First-principles data

MoSi2 (molybdenum disilicide) (I4/mmm), free-standing (001) nanofilm (thickness 1.17 nm), 9 atomic planes, both sides ending in Si 1.29 Å above the adjacent Mo plane as cut, ordered Cl overlayer adsorbed on the upper side at 9.7 atoms nm⁻², current in the [110] direction at 300 K by RPBE on rescaled r2SCAN geometries (remark: not checked against measurements; the adsorbed atoms are so close that they probably repel and overlap) => ballistic conductance per width 5.58 G₀/nm, ballistic conductance per cross-sectional area 0.366 ×10¹⁵ S/m², ratio to the bulk's ballistic conductance per area 3.16, ratio to the bulk's conductivity (at the same constant relaxation time) 2.25, ratio to the clean film's ballistic conductance (along the same crystal direction) 1.49
RuAl (ruthenium aluminide) (Pm-3m), free-standing (111) nanofilm (thickness 1.12 nm), 13 atomic layers, Al-terminated on both sides, ordered Cl adlayer of 6.5 atoms/nm² on the top surface, T = 300 K, transport along [1-21] by PBEsol on rescaled r2SCAN geometries (remark: not checked against measurements) => ballistic conductance per width (Fermi level shifted by -0.2 eV) 12.1 G₀/nm, ballistic conductance per width (Fermi level shifted by -0.1 eV) 11.7 G₀/nm, ballistic conductance per width (Fermi level shifted by +0.1 eV) 10.5 G₀/nm, ballistic conductance per width (Fermi level shifted by +0.2 eV) 9.45 G₀/nm
Ir (iridium) (Fm-3m), free-standing (100) nanofilm (thickness 0.77 nm), 4-atomic-layer slab, ordered O adsorption on the top side at a coverage of 6.7 × 10¹⁴ atoms/cm², conduction along [001] at 300 K by PBEsol + non-self-consistent spin-orbit coupling on rescaled r2SCAN geometries (remark: not checked against measurements) => ballistic conductance per width (Fermi level shifted by -0.2 eV) 13.3 G₀/nm, ballistic conductance per width (Fermi level shifted by -0.1 eV) 12.4 G₀/nm, ballistic conductance per width (Fermi level shifted by +0.1 eV) 12.5 G₀/nm, ballistic conductance per width (Fermi level shifted by +0.2 eV) 11.9 G₀/nm
TaN (tantalum nitride) (P-6m2), free-standing (0001) nanofilm (thickness 0.72 nm), 5 atomic layers, Ta-terminated on both sides, ordered N adlayer of 6.7 atoms/nm² on the top surface, T = 300 K, transport along [1-100] by DFT (r2SCAN) (remark: not checked against measurements) => ballistic conductance per width (Fermi level shifted by -0.2 eV) 7.26 G₀/nm, ballistic conductance per width (Fermi level shifted by -0.1 eV) 6.97 G₀/nm, ballistic conductance per width (Fermi level shifted by +0.1 eV) 6.00 G₀/nm, ballistic conductance per width (Fermi level shifted by +0.2 eV) 5.67 G₀/nm
NiSi (Pnma), free-standing 0.67 nm thick (010) film, 4 atomic layers, with 3.5 F atoms/nm² adsorbed in an ordered layer on the top face, 300 K, current along [100] by DFT (r2SCAN) (remark: not checked against measurements) => ballistic conductance per width 4.50 G₀/nm, ballistic conductance per cross-sectional area 0.522 ×10¹⁵ S/m², ratio to the bulk's ballistic conductance per area 0.807, ratio to the bulk's conductivity (at the same constant relaxation time) 0.480, ratio to the clean film's ballistic conductance (along the same crystal direction) 0.766
Cu (Fm-3m), free-standing 2.27 nm thick (111) film, 11 atomic layers, 300 K, current along [10-1] by PBEsol on rescaled r2SCAN geometries (remark: not checked against measurements) => ballistic conductance per width 34.8 G₀/nm, ballistic conductance per cross-sectional area 1.19 ×10¹⁵ S/m², ratio to the bulk's ballistic conductance per area 1.01, ratio to the bulk's conductivity (at the same constant relaxation time) 0.946
NiAl (nickel monoaluminide) (Pm-3m), free-standing (100) nanofilm (thickness 1.29 nm), 9 atomic layers, Al-terminated on both sides, ordered F adlayer of 6.1 atoms/nm² on the top surface, T = 300 K, transport along [011] by RPBE on rescaled r2SCAN geometries (remark: not checked against measurements) => ballistic conductance per width (Fermi level shifted by -0.2 eV) 15.9 G₀/nm, ballistic conductance per width (Fermi level shifted by -0.1 eV) 15.8 G₀/nm, ballistic conductance per width (Fermi level shifted by +0.1 eV) 15.6 G₀/nm, ballistic conductance per width (Fermi level shifted by +0.2 eV) 14.5 G₀/nm
IrAl (Pm-3m), free-standing (110) nanofilm (thickness 4.02 nm), 19-monolayer film, J ∥ [1-10], 300 K by DFT (r2SCAN) (remark: not checked against measurements) => ballistic conductance per width (Fermi level shifted by -0.2 eV) 13.0 G₀/nm, ballistic conductance per width (Fermi level shifted by -0.1 eV) 13.6 G₀/nm, ballistic conductance per width (Fermi level shifted by +0.1 eV) 14.0 G₀/nm, ballistic conductance per width (Fermi level shifted by +0.2 eV) 15.7 G₀/nm
CoSi2 (cobalt disilicide) (Fm-3m), free-standing (110) nanofilm (thickness 0.38 nm), 2-monolayer film, J ∥ [001], 300 K by RPBE on rescaled r2SCAN geometries (remark: not checked against measurements) => ballistic conductance per width (Fermi level shifted by -0.2 eV) 3.30 G₀/nm, ballistic conductance per width (Fermi level shifted by -0.1 eV) 3.31 G₀/nm, ballistic conductance per width (Fermi level shifted by +0.1 eV) 2.66 G₀/nm, ballistic conductance per width (Fermi level shifted by +0.2 eV) 2.57 G₀/nm
Al3Sc (scandium trialuminide) (Pm-3m), free-standing (111) nanofilm (thickness 1.18 nm), 5-monolayer film, J ∥ [1-21], 300 K by DFT (r2SCAN) (remark: not checked against measurements) => ballistic conductance per width (Fermi level shifted by -0.2 eV) 5.57 G₀/nm, ballistic conductance per width (Fermi level shifted by -0.1 eV) 4.97 G₀/nm, ballistic conductance per width (Fermi level shifted by +0.1 eV) 5.73 G₀/nm, ballistic conductance per width (Fermi level shifted by +0.2 eV) 6.35 G₀/nm
Rh (rhodium) (Fm-3m), free-standing (111) nanofilm (thickness 1.76 nm), 8-atomic-layer slab, ordered N adsorption on the top side at a coverage of 8 × 10¹⁴ atoms/cm², conduction along [10-1] at 300 K by DFT (r2SCAN) (remark: not checked against measurements; magnetic here, unlike the bulk, perhaps spuriously; functionals differ widely on its moments; the adsorbed layer is unstable against desorbing as molecules) => ballistic conductance per width (Fermi level shifted by -0.2 eV) 35.6 G₀/nm, ballistic conductance per width (Fermi level shifted by -0.1 eV) 36.1 G₀/nm, ballistic conductance per width (Fermi level shifted by +0.1 eV) 33.6 G₀/nm, ballistic conductance per width (Fermi level shifted by +0.2 eV) 32.7 G₀/nm
Nb (Im-3m), free-standing 0.47 nm thick (110) film, 2 atomic layers, 300 K, current along [1-1-1] by PBEsol on rescaled r2SCAN geometries (remark: not checked against measurements) => ballistic conductance per width 10.3 G₀/nm, ballistic conductance per cross-sectional area 1.72 ×10¹⁵ S/m², ratio to the bulk's ballistic conductance per area 0.897, ratio to the bulk's conductivity (at the same constant relaxation time) 0.781